First-principles data

crystal & space group & case & method & V/N [Å³/atom] \\
\hline
Mn2OS & R-3m & ferromagnetic (10-11) sheets with alternating magnetization & DFT (LDA) & 12.3 \\